First-principles data

When a CoPt contact on cadmium sulfide (0001) is calculated with r2SCAN with HSE06 band edges (remark: this method failed its lab check), the electron barrier is 0.54 eV and the hole barrier is 1.62 eV.